{"formula": "fourth transition state in the aqueous oxidation of the Ge-Si bond of GeH(OH)2-SiH3 (a cluster model of SiGe) by H2O2 with HCl", "case": "3 further explicit waters, etchant at 1 mol/L, its parts already together, multistep oxidation; at this point: Ge-O forms, O-O breaks and 2 H transfers", "xc": "ωB97M-V/SMD//B3LYP-D4", "q_IAO(central Ge) [e]": 0.61, "IAO charge on the leaving Si [e]": 1.02, "Wiberg bond index of the forming Ge–O bond": 0.23}
{"formula": "TS2 (aqueous Ge–Si cleavage by OH⁻, GeH₂(SiH₃)-SiH₃ cluster model of SiGe)", "case": "no further explicit waters, etchant at 1 mol/L, direct path with no adduct; at this point: H transfer", "xc": "ωB97M-V/SMD//B3LYP-D4", "q_IAO(central Ge) [e]": 0.64, "IAO charge on the leaving Si [e]": 0.09}